Relaxed structures from a DFT study of an O vacancy near the interface of Al2O3 on Ga-terminated GaAs(001)

They can include metastable forms and reference structures, such as a clean host or a free molecule. Learned potentials proposed many of the starting structures, and made any amorphous part.

A periodic cell (Al112As96Ga112H4O189, charge +1, net moment 1 μB), relaxed in HSE06:
513
Lattice="11.3358 11.3358 0 -11.3358 11.3358 0 -0.0466 0.1965 31.2178" pbc="T T T"
Ga -2.684 8.673 0.163
Ga 8.671 8.709 0.166
Ga -8.772 8.83 0.221
Ga 8.161 14.083 0.249
Ga -3.327 14.24 0.194
O 1.682 4.025 0.268
Ga 2.554 8.825 0.253
Ga -11.2 11.262 0.315
Ga 0.111 11.252 0.321
O 1.73 15.43 0.264
Ga -5.378 16.682 0.285
Ga 5.795 16.823 0.315
Ga -6.083 11.792 0.475
Ga 5.26 11.813 0.497
Ga 2.854 2.872 0.981
Ga 2.856 14.24 0.993
As -1.529 4.285 1.387
As 7.055 7.249 1.433
As -1.577 15.67 1.354
As -4.278 7.248 1.486
As 1.239 7.15 1.469
As 1.259 18.499 1.476
As -7.238 10.046 1.701
As -1.454 10.041 1.736
As 4.084 10.067 1.707
As 9.897 10.058 1.745
As -4.399 12.844 1.831
As 4.397 4.42 1.9
As -9.998 12.649 1.937
As 1.322 12.67 1.913
As 6.963 12.804 1.874
As 4.37 15.775 1.96
Ga -2.881 5.73 2.923
Ga -2.894 17.099 2.925
Ga -0.118 2.961 2.989
Ga 2.7 5.848 2.998
Ga -5.729 8.597 3
Ga 5.584 8.598 2.982
Ga -0.145 14.297 2.977
Ga 2.691 17.182 3.035
Ga -0.05 8.527 3.062
Ga -0.04 19.871 3.063
Ga -2.893 11.4 3.158
Ga 8.445 11.381 3.194
Ga -8.545 11.331 3.311
Ga 2.773 11.355 3.308
Ga -5.657 14.293 3.337
Ga 5.699 14.3 3.337
As 1.342 4.347 4.426
As -1.492 7.116 4.445
As 4.16 7.215 4.446
As 1.311 15.689 4.431
As -1.493 18.463 4.446
As -1.492 1.559 4.506
As -7.176 7.226 4.462
As 6.994 9.944 4.511
As -4.341 9.974 4.507
As -1.508 12.901 4.497
As -4.201 4.428 4.575
As 1.317 9.919 4.584
As -7.138 12.838 4.624
As 4.199 12.847 4.616
As -4.212 15.766 4.559
As 1.324 21.249 4.595
Ga 2.731 2.949 5.94
Ga -0.057 5.745 5.897
Ga -5.747 5.802 5.896
Ga 5.588 5.8 5.895
Ga -2.895 8.544 5.899
Ga 8.438 8.537 5.913
Ga -0.085 11.436 5.908
Ga 11.258 11.434 5.915
Ga 2.725 14.288 5.933
Ga -0.072 17.082 5.907
Ga -2.86 2.946 5.981
Ga 2.785 8.569 5.974
Ga -5.707 11.409 5.987
Ga 5.624 11.403 5.977
Ga -2.87 14.29 5.977
Ga 2.788 19.905 5.99
As 4.189 4.365 7.321
As -1.489 9.997 7.313
As 9.85 9.995 7.317
As 1.333 12.837 7.347
As 4.185 15.702 7.318
As 1.338 1.5 7.354
As -1.444 4.348 7.373
As -4.329 7.177 7.353
As 1.352 7.151 7.352
As 7.005 7.169 7.359
As -7.142 10.004 7.386
As 4.191 9.999 7.378
As -4.295 12.859 7.367
As 7.04 12.851 7.361
As -1.456 15.685 7.379
As 1.347 18.485 7.359
Ga -0.066 2.911 8.789
Ga -2.902 5.749 8.768
Ga 2.787 5.762 8.768
Ga -5.721 8.596 8.797
Ga -0.059 8.602 8.761
Ga 5.612 8.595 8.796
Ga -8.568 11.425 8.787
Ga -2.873 11.418 8.756
Ga 2.765 11.422 8.779
Ga 8.462 11.416 8.756
Ga -0.069 14.246 8.788
Ga -5.742 14.276 8.765
Ga 5.593 14.272 8.757
Ga -2.908 17.082 8.78
Ga 2.786 17.097 8.771
Ga -0.06 19.938 8.768
As 1.372 4.334 10.155
As -1.493 7.187 10.169
As 4.179 7.191 10.206
As -4.285 10.023 10.176
As 1.359 10.002 10.216
As 7.049 10.021 10.175
As -7.14 12.843 10.184
As -1.477 12.815 10.207
As 4.195 12.841 10.178
As 9.859 12.816 10.206
As -4.322 15.669 10.212
As 1.369 15.668 10.155
As 7.018 15.67 10.201
As -1.495 18.523 10.175
As 4.18 18.528 10.205
As 1.36 21.34 10.22
Ga -0.038 5.769 11.543
Ga -0.039 17.104 11.545
Ga 2.755 2.917 11.579
Ga -5.721 5.79 11.612
Ga 5.61 5.791 11.619
Ga -2.895 8.604 11.61
Ga 8.438 8.605 11.613
Ga -5.695 11.429 11.594
Ga -0.044 11.429 11.65
Ga 5.64 11.429 11.591
Ga -2.929 14.2 11.627
Ga 2.754 14.25 11.575
Ga 8.408 14.205 11.623
Ga 2.776 8.592 11.674
Ga 11.292 11.433 11.652
Ga 2.778 19.93 11.677
As -1.434 4.315 12.921
As -1.437 15.648 12.919
As 4.151 4.35 12.959
As 1.333 7.127 13.046
As -4.346 7.254 13.044
As 6.987 7.255 13.046
As -7.077 10.039 13.039
As -1.452 9.974 13.049
As 4.258 10.037 13.034
As 4.153 15.687 12.951
As 1.333 18.465 13.046
As 1.382 1.532 13.057
As -4.34 12.799 13.106
As 6.996 12.801 13.1
As 1.382 12.865 13.054
As -1.454 21.315 13.05
Ga -2.841 5.761 14.246
Ga -2.845 17.094 14.242
Ga -0.053 2.986 14.443
Ga -8.445 11.498 14.446
Ga 2.891 11.493 14.441
Ga -5.846 14.287 14.412
Ga -0.054 14.319 14.436
Ga 5.49 14.289 14.404
Ga 2.786 17.044 14.448
Ga 2.784 5.71 14.454
Ga -0.019 8.588 14.495
Ga -2.895 11.315 14.492
Ga 8.441 11.322 14.493
Ga -0.019 19.928 14.494
Ga -5.779 8.62 14.59
Ga 5.552 8.621 14.59
As -4.341 4.446 15.583
As -4.343 15.783 15.587
As -1.485 7.047 15.828
As -9.744 9.959 15.789
As 1.591 9.956 15.786
As -1.457 12.825 15.797
As 9.878 12.832 15.803
As -1.492 18.387 15.817
As 4.007 7.215 15.895
As 4.012 18.546 15.894
As 1.371 4.315 15.966
As -7.217 12.988 16.007
As 4.12 12.986 15.994
As 1.37 15.649 15.952
As -4.239 9.954 16.085
As 7.09 9.961 16.081
Ga -3.114 14.218 16.89
Ga 8.224 14.229 16.9
Ga -5.71 5.83 17.045
Ga 5.617 5.832 17.047
Ga -11.098 11.537 16.977
Ga 0.232 11.526 16.976
Ga -5.515 11.73 17.233
Ga 5.819 11.739 17.235
Ga 0.173 5.981 17.33
Ga -3.116 8.023 17.347
Ga 0.168 17.316 17.31
Ga -3.129 19.364 17.332
Ga 2.387 2.73 17.627
Ga 2.388 14.055 17.606
Ga 2.655 8.59 17.699
Ga 2.66 19.913 17.696
O 0.922 7.674 17.928
O -4.335 13.11 17.899
O 7.004 13.113 17.898
O 0.911 19.018 17.902
O -4.659 7.164 17.958
O 6.668 7.169 17.95
H -6.322 16.1 18.044
H 5.023 16.105 18.047
O -10.031 12.576 18.198
O 1.297 12.572 18.191
O -0.152 10.404 18.431
O -0.153 21.757 18.435
O -2.622 3.686 18.469
O -2.617 15 18.463
O -7.013 8.38 18.669
O 4.321 8.406 18.657
O -6.521 11.21 18.708
O 4.801 11.234 18.703
Al -0.218 8.701 18.818
O -1.902 19.353 18.843
Al -0.232 20.048 18.782
O -0.074 5.08 18.93
O -1.891 8.003 18.864
O -0.071 16.412 18.906
O 2.829 15.211 19.016
O 2.822 3.881 19.052
O -9 9.98 19.23
O 2.331 9.982 19.23
Al -5.5 7.611 19.546
Al 5.822 7.651 19.534
Al -3.774 13.781 19.5
Al 7.556 13.77 19.508
Al -10.196 11.294 19.558
Al 1.132 11.29 19.553
Al -1.305 3.876 19.692
Al -1.314 15.241 19.69
Al -7.303 9.74 19.805
Al 4.03 9.751 19.811
Al 1.377 4.755 20.123
Al -6.093 12.103 20.121
Al 5.22 12.123 20.121
O -4.947 15.116 20.076
O 6.393 15.109 20.087
Al -6.931 15.359 20.095
Al 4.395 15.371 20.092
Al 1.392 16.084 20.099
O 4.986 6.073 20.22
O 4.958 17.381 20.238
O 1.941 17.92 20.244
O -2.192 2.309 20.326
O 1.937 6.569 20.317
O -4.382 12.072 20.322
O 6.929 12.1 20.332
O 0.349 3.173 20.367
O -3.976 6.908 20.405
O -2.212 13.683 20.37
O 0.336 14.527 20.371
O -3.991 18.31 20.398
O -5.251 9.293 20.464
O 6.063 9.329 20.456
Al -2.432 7.677 20.582
O 0.002 8.588 20.596
Al -2.44 19.048 20.567
O -0.016 19.925 20.561
O -6.955 13.549 20.693
O 4.36 13.565 20.705
Al -4.11 5.199 20.812
O -0.426 11.276 20.769
O 10.925 11.286 20.786
O -2.321 16.326 20.822
Al -4.171 16.602 20.759
O -2.288 4.918 20.87
O -9.455 12.225 21.01
O 1.864 12.228 21.003
Al 3.505 18.011 21.049
Al 3.528 6.665 21.079
O -2.576 9.359 21.102
O 8.748 9.401 21.065
O -7.489 8.433 21.186
O 3.85 8.432 21.188
Al -3.977 10.486 21.203
Al 7.335 10.513 21.212
O -7.03 11.007 21.204
O 4.279 11.021 21.196
O 3.199 4.67 21.336
Al -1.584 12.457 21.347
O 3.099 15.991 21.29
Al 0.645 18.43 21.337
Al 0.616 7.074 21.414
Al 9.757 12.463 21.362
O 0.316 5.303 21.647
Al -0.917 9.797 21.593
O 0.283 16.691 21.597
Al -0.93 21.135 21.565
Al 0.921 2.21 21.678
Al 0.908 13.547 21.667
Al -7.92 12.516 21.827
Al 3.396 12.516 21.826
O -1.438 7.142 22.063
O -1.47 18.537 22.081
Al -6.276 9.257 22.247
O -2.735 11.555 22.23
O 8.586 11.58 22.236
Al 5.038 9.278 22.262
Al -1.362 16.657 22.347
Al -1.334 5.269 22.392
O -4.576 5.194 22.533
O -4.617 16.541 22.484
O -0.546 1.842 22.632
O -0.544 13.155 22.622
O 2.192 2.75 22.825
O 6.467 10.351 22.846
O 2.154 14.084 22.831
O -4.821 10.305 22.851
O 3.582 17.88 22.924
O 3.594 6.571 22.976
O 1.074 7.686 23.024
Al 2.996 15.802 23.045
O 1.131 19.023 22.952
Al 3.04 4.489 23.084
O -5.274 7.86 23.057
O 6.033 7.883 23.09
O -4.668 13.389 23.19
O -2.294 15.183 23.229
O -2.302 3.851 23.323
Al -5.925 6.174 23.345
O -0.578 9.687 23.334
O 6.679 13.444 23.279
Al -4.093 15.074 23.328
O -0.562 20.987 23.298
Al 5.431 6.189 23.427
O -7.329 12.214 23.477
O 3.981 12.206 23.475
Al 7.242 15.126 23.517
O -7.567 9.411 23.614
O 3.729 9.429 23.615
O 4.633 15.695 23.648
Al -3.674 11.664 23.737
Al -0.538 18.98 23.739
Al -0.668 7.62 23.821
Al 2.666 7.941 23.792
Al 7.653 11.669 23.75
O -6.684 15.784 23.773
Al 2.705 19.259 23.78
Al -1.493 2.446 24.006
O -0.689 5.826 24.026
Al -1.495 13.79 23.96
O -0.714 17.201 23.994
Al -4.18 8.855 24.109
Al 7.111 8.833 24.174
O -9.832 12.017 24.261
O 1.479 12.035 24.3
Al -5.969 12.977 24.294
Al 5.338 12.968 24.289
Al -8.239 10.902 24.445
Al 0.39 22.001 24.445
O 8.252 10.165 24.544
Al 0.378 10.671 24.484
Al 3.076 10.913 24.465
Al 1.54 2.567 24.602
O 2.014 4.44 24.555
O -3.086 10.201 24.621
Al 1.507 13.921 24.615
O 2.004 15.781 24.552
O -2.554 7.815 24.693
O -2.567 12.729 24.82
O 8.761 12.714 24.84
O -2.776 19.115 24.887
O -0.175 3.072 24.968
O -9.562 9.68 24.971
O 1.766 9.7 25.022
O -0.22 14.457 24.952
O -4.436 15.408 24.986
O -6.031 6.277 25.098
O 5.567 6.293 25.207
O -4.903 11.822 25.203
O 6.42 11.83 25.222
O 6.824 15.549 25.161
Al -0.46 4.797 25.391
Al 5.013 15.79 25.436
Al -0.531 16.179 25.363
O 2.298 18.513 25.447
O 2.353 7.194 25.478
Al -1.835 9.368 25.513
O 4.683 13.983 25.546
O -0.33 19.51 25.491
Al -1.851 20.705 25.482
O -0.3 8.169 25.569
O -5.215 8.943 25.633
O -6.584 13.989 25.579
Al -6.185 15.809 25.558
O 6.068 8.997 25.683
O -0.723 10.772 25.847
O -0.711 22.099 25.796
O -7.344 11.392 25.934
Al 2.236 5.463 25.989
O 3.968 11.412 25.958
Al 2.211 16.795 26.004
Al 1.345 8.468 26.229
Al 1.324 19.81 26.191
O -1.936 5.13 26.325
O -2.073 16.508 26.267
O 2.042 2.295 26.361
Al -5.474 7.326 26.355
Al -5.699 10.509 26.361
Al 5.615 10.568 26.392
Al -3.492 12.343 26.406
Al 7.788 12.484 26.415
O 1.995 13.655 26.386
Al -2.364 7.089 26.508
Al 5.855 7.426 26.489
Al -3.609 15.561 26.458
Al -7.62 13.058 26.596
Al 3.677 13.084 26.615
O 3.719 16.206 26.639
Al -2.436 18.518 26.591
Al -3.722 4.568 26.714
O 3.74 4.886 26.663
O 0.632 5.233 26.728
O 0.553 16.587 26.712
O -3.986 6.502 26.831
O 7.918 14.111 27.033
O -2.437 8.899 27.11
O -3.372 13.971 27.056
O -2.349 20.352 27.139
O -5.167 16.006 27.348
O -4.012 18.25 27.418
Al 10.512 11.04 27.533
O -6.734 7.232 27.581
Al -0.795 11.047 27.582
O -4.641 11.438 27.596
O 6.653 11.513 27.63
Al 0.849 2.279 27.746
O 4.579 7.216 27.687
O 2.071 20.355 27.714
O 2.081 9.022 27.762
O -6.525 9.832 27.834
O 9.064 12.007 27.789
Al 0.839 13.626 27.791
O 6.025 15.866 27.766
O 4.819 9.841 27.874
O -2.261 11.952 27.861
O -0.666 3.161 27.978
O -1.379 6.902 27.997
O -10.664 11.878 27.987
O 0.686 11.884 28.04
O -0.686 14.513 28.003
O -1.359 18.262 27.984
Al -0.932 5.161 28.084
Al -0.885 16.527 28.105
O -6.977 13.014 28.216
O 4.32 13.022 28.232
Al 4.421 5.496 28.253
Al 4.485 16.874 28.251
Al -2.324 2.648 28.415
Al -7.616 8.536 28.366
Al 3.714 8.568 28.429
O -0.316 9.672 28.537
Al -2.338 14.014 28.488
O -0.296 21.041 28.545
Al -4.188 16.887 28.578
O -2.732 4.509 28.714
O -2.712 15.905 28.713
Al -1.672 8.524 28.776
Al -6.519 11.302 28.761
Al 4.836 11.333 28.782
Al -1.641 19.911 28.796
Al -9.915 10.361 28.905
Al 1.418 10.352 28.936
O 1.842 2.813 29.101
O 1.834 14.163 29.138
O 3.012 16.706 29.103
O 3.05 5.305 29.215
Al -3.651 11.421 29.208
Al 7.694 11.464 29.218
Al -4.408 4.849 29.262
O -8.322 11.293 29.256
O 3.021 11.281 29.3
Al -8.208 13.047 29.516
Al 3.112 13.042 29.549
O 0.091 5.324 29.58
O 0.109 16.688 29.592
O -5.676 6.011 29.72
O -2.923 9.82 29.725
O 8.431 9.853 29.725
O -5.541 17.003 29.654
Al 1.678 4.523 29.818
Al 1.714 15.904 29.81
O -3.107 13.241 29.892
O 8.295 13.184 29.869
O -7.862 8.486 30.038
O 3.498 8.454 30.099
O -5.334 11.438 30.066
O 6.01 11.457 30.095
H -0.561 0.98 30.408
H -0.588 12.296 30.403
O -1.562 7.703 30.472
O -1.56 19.058 30.461
O 1.172 10.152 30.714
O 1.188 21.504 30.699
O 6.903 15.556 30.899
O -7.413 13.288 31.04
Ga -0.491 6.24 31.136
O 3.922 13.302 31.064
Ga -0.468 17.61 31.151
